First-principles data

| Crystal | Symmetry | Case | Method | Remark | Result |
|---|---|---|---|---|---|
| (100) Ba2Sr4Bi3O2 surface | I4/mmm | 7.6 Å film | GGA-PBEsol | - | average DOS within approximately ±0.2 eV of the Fermi level 0.627 states/eV per atom |
| (010) Y4SnTe4 surface | C2/m | 6.4 Å film | r²SCAN | - | average DOS within approximately ±0.2 eV of the Fermi level 0.517 states/eV per atom |
| FeIr2Rh | I4/mmm | (100) surface, 5.7 Å film | r²SCAN+rVV10 | - | average DOS within approximately ±0.2 eV of the Fermi level 1.115 states/eV per atom; spin polarisation in the vicinity of the Fermi level -15.94 %; maximum atom-resolved spin moment 3.391 μB |
| Mg2Pd3Sn | P-3m1 | - | r²SCAN | - | average DOS within approximately ±0.2 eV of the Fermi level 0.329 states/eV per atom |
| (110) Hf2ZrC3 surface | I4/mmm | 4.6 Å film | vdW-DF3-opt2 | - | average DOS within approximately ±0.2 eV of the Fermi level 0.119 states/eV per atom |
| (010) Zr6N5O surface | C2/m | 14.5 Å film | r²SCAN | - | average DOS within approximately ±0.2 eV of the Fermi level 0.458 states/eV per atom |
| (101) Y2Sc4Sn3O2 surface | I4/mmm | 4.3 Å film | r²SCAN+D3(BJ) | - | average DOS within approximately ±0.2 eV of the Fermi level 0.920 states/eV per atom |
| (110) Mg4La2NiAu surface | Amm2 | 9.7 Å film | HSE | - | average DOS within approximately ±0.2 eV of the Fermi level 0.572 states/eV per atom |
| (010) ordered W0.5Mo0.5Ge2 surface | Cmmm | 16.4 Å film | GGA-PBEsol | - | average DOS within approximately ±0.2 eV of the Fermi level 0.588 states/eV per atom |
| Ti3GaAl2 | - | film with its surfaces parallel to the (100) planes, about 8 Å thick ({112} on the underlying tetragonal axes) | GGA-PBEsol | - | average DOS within approximately ±0.2 eV of the Fermi level 1.226 states/eV per atom |
| FeCoPd4 | P4/mmm | - | GAM | - | average DOS within approximately ±0.2 eV of the Fermi level 0.911 states/eV per atom; spin polarisation in the vicinity of the Fermi level -74.10 %; maximum atom-resolved spin moment 3.209 μB |
| (111) Ca8Rh surface | Fm-3m | 12.7 Å film | MGGAC | doubtful | average DOS within approximately ±0.2 eV of the Fermi level 0.826 states/eV per atom |
| (110) Co3Pt5 surface | P4/mmm | 5.7 Å film | GGA-PBEsol | - | average DOS within approximately ±0.2 eV of the Fermi level 1.487 states/eV per atom; spin polarisation in the vicinity of the Fermi level -44.91 %; maximum atom-resolved spin moment 2.092 μB |
| Al12Si | Im-3 | (001) surface, 7.6 Å film | r²SCAN+D3(BJ) | doubtful | average DOS within approximately ±0.2 eV of the Fermi level 0.344 states/eV per atom |
| TaMoS3Se | Cm | atomically thin sheet, 1 layer | MVS | - | average DOS within approximately ±0.2 eV of the Fermi level 0.445 states/eV per atom |
| FeCo3Ga2 | P4/mmm | (110) surface, 8.0 Å film | r²SCAN | - | average DOS within approximately ±0.2 eV of the Fermi level 0.509 states/eV per atom; spin polarisation in the vicinity of the Fermi level -26.74 %; maximum atom-resolved spin moment 3.064 μB |
| (100) MnAuAg surface | I4mm | 6.6 Å film | GGA-PBEsol | - | average DOS within approximately ±0.2 eV of the Fermi level 0.510 states/eV per atom; spin polarisation in the vicinity of the Fermi level -38.24 %; maximum atom-resolved spin moment 4.172 μB |
| (110) ordered Ta0.5Nb0.5Mo surface | P4/mmm | 9.0 Å film | r²SCAN | - | average DOS within approximately ±0.2 eV of the Fermi level 0.867 states/eV per atom |
| (010) YB2C surface | Pbam | 10.2 Å film | optB86b-vdW | - | average DOS within approximately ±0.2 eV of the Fermi level 0.273 states/eV per atom |
| Ti2CAs | R-3m | (11-20) surface, 9.5 Å film | r²SCAN+SOC | - | average DOS within approximately ±0.2 eV of the Fermi level 0.471 states/eV per atom |
| (110) YScInAl surface | F-43m | 5.0 Å film | rev-vdW-DF2 | - | average DOS within approximately ±0.2 eV of the Fermi level 1.015 states/eV per atom |
| (0001) AgCu8 surface | R-3 | 6.3 Å film | BLYP | - | average DOS within approximately ±0.2 eV of the Fermi level 0.270 states/eV per atom |
| (010) Ca2PtP surface | Amm2 | 8.6 Å film | LDA | - | average DOS within approximately ±0.2 eV of the Fermi level 0.469 states/eV per atom |
| (010) CrNiP surface | Pnma | 3.5 Å film | GGA-PBEsol | not the ground state | average DOS within approximately ±0.2 eV of the Fermi level 0.807 states/eV per atom; spin polarisation in the vicinity of the Fermi level 46.20 %; maximum atom-resolved spin moment 2.588 μB |